Compound; Theory; Remark; Result
film of tetragonal TmOI(001) on tetragonal CuGaS₂(110); r²SCAN+rVV10; -; "work of separation 0.232 J/m²; shortest distance across 3.66 Å; interface dipole -0.187 eV"
film of cubic KCl(100) on cubic Ge(100); r²SCAN+rVV10; -; "work of separation 0.255 J/m²; shortest distance across 2.54 Å; interface dipole -1.24 eV"
film of cubic NdHg(110) on cubic YPt₂(110); r²SCAN+rVV10; -; "work of separation 2.90 J/m²; shortest distance across 2.72 Å; contact potential -0.957 eV"
bilayer VSe₂Br₂; r²SCAN+rVV10; this method failed a lab check: work of separation; work of separation 0.232 J/m²
film of tetragonal In(101) on tetragonal Ta₅Ge₃(101); r²SCAN+rVV10; -; "work of separation 2.39 J/m²; shortest distance across 2.88 Å; contact potential 0.0219 eV"
film of hexagonal Zn(0001) on tetragonal AgGaSe₂(101); r²SCAN+rVV10; this method failed a lab check: work of separation; work of separation 0.792 J/m²
film of hexagonal PtSb(10-11) on orthorhombic TiGe₂(010); r²SCAN+rVV10; -; "work of separation 2.24 J/m²; shortest distance across 2.46 Å; contact potential 0.333 eV"
Pm-3m TiRu(110) on Aea2 Si2CN4(100); r²SCAN+rVV10; this method failed a lab check: work of separation; work of separation 2.29 J/m²
Fm-3m Ar(100) on C2/c SrSiO3(11-1); r²SCAN+rVV10; -; "work of separation 0.148 J/m²; shortest distance across 3.15 Å; interface dipole -0.217 eV"
film of hexagonal Cd(0001) on cubic Au(111); r²SCAN+rVV10; -; "work of separation 1.85 J/m²; shortest distance across 3.00 Å; contact potential -1.31 eV"
film of cubic LaB₆(111) on hexagonal MgMoN₂(10-10), coincidence cell 2; r²SCAN+rVV10; this method failed a lab check: work of separation; work of separation 1.52 J/m²
film of hexagonal TaS₂(0001) on rhombohedral CuCrO₂(11-20); r²SCAN+rVV10; this method failed a lab check: work of separation; work of separation 0.899 J/m²
P4/mbm V3B2(110) on Pnma NdRhO3(001); r²SCAN+rVV10; this method failed a lab check: work of separation; work of separation 5.60 J/m²
film of monoclinic Al₂Ge₂O₇(11-1) on tetragonal CuGaS₂(103); r²SCAN+rVV10; -; "work of separation 0.759 J/m²; shortest distance across 1.96 Å; interface dipole -0.585 eV"
film of cubic Fe(100) on cubic SrTiO₃(100); r²SCAN+rVV10; this method failed a lab check: work of separation; work of separation 2.70 J/m²
film of tetragonal Pb₂ZrTiO₆(110) [perovskite (100)] on tetragonal ZnGa₂Te₄(100); r²SCAN+rVV10; -; "work of separation 0.289 J/m²; shortest distance across 2.99 Å; interface dipole 0.215 eV"
bilayer LaI2; r²SCAN+rVV10; -; "work of separation 0.260 J/m²; shear stiffness 14.8 GPa/nm; gap between the layers' outermost nuclei 3.23 Å"
C2/m TaSb2(001) on I222 Ag2BaSnS4(010); r²SCAN+rVV10; this method failed a lab check: work of separation; work of separation 1.76 J/m²
film of cubic ThSe(100) on cubic Cu(100), coincidence cell 2; r²SCAN+rVV10; -; "work of separation 1.54 J/m²; shortest distance across 2.61 Å; contact potential -1.50 eV"
film of tetragonal NbTe₄(110) on tetragonal Ca₂ZnN₂(110); r²SCAN+rVV10; this method failed a lab check: work of separation; work of separation 0.503 J/m²
film of cubic Au(110) on orthorhombic BaPdS₂(110); r²SCAN+rVV10; this method failed a lab check: work of separation; work of separation 0.858 J/m²
film of hexagonal Ti₃SiC₂(0001) on cubic CoSi₂(110); r²SCAN+rVV10; -; "work of separation 4.82 J/m²; shortest distance across 2.31 Å; contact potential -0.179 eV"
film of hexagonal Tm(0001) on cubic HoTe(100); r²SCAN+rVV10; -; "work of separation 1.75 J/m²; shortest distance across 3.06 Å; contact potential 0.0674 eV"
film of cubic Rh₂P(110) on cubic Cu(100), coincidence cell 4; r²SCAN+rVV10; -; "work of separation 2.94 J/m²; shortest distance across 2.43 Å; contact potential 0.288 eV"
bilayer Ta₂NiSe₆; r²SCAN+rVV10; this method failed a lab check: work of separation; work of separation 0.325 J/m²
film of tetragonal CuInSe₂(101) on TiO₂(110) [P4₂/mnm]; r²SCAN+rVV10; -; "work of separation 0.654 J/m²; shortest distance across 2.20 Å; interface dipole 0.0961 eV"
film of cubic SrSe(100) on cubic ZnTe(110); r²SCAN+rVV10; -; "work of separation 0.256 J/m²; shortest distance across 2.55 Å; interface dipole -0.978 eV"
film of trigonal Ag₂BaS₂(0001) on rhombohedral Sb₂Te₃(0001); r²SCAN+rVV10; -; "work of separation 0.553 J/m²; shortest distance across 2.83 Å; interface dipole 0.418 eV"
film of cubic GaP(110) on rhombohedral LaAlO₃(10-14); r²SCAN+rVV10; -; "work of separation 1.58 J/m²; shortest distance across 1.95 Å; interface dipole 1.70 eV"
film of cubic MgAg(110) on rhombohedral KSmS₂(10-14), coincidence cell 2; r²SCAN+rVV10; this method failed a lab check: work of separation; work of separation 0.572 J/m²
film of orthorhombic La₃TaO₇(110) on cubic GaAs(111)A, coincidence cell 2; r²SCAN+rVV10; -; "work of separation 1.27 J/m²; shortest distance across 1.89 Å; interface dipole -2.62 eV"
film of cubic TmMg(100) on hexagonal WS₂(0001); r²SCAN+rVV10; this method failed a lab check: work of separation; work of separation 1.51 J/m²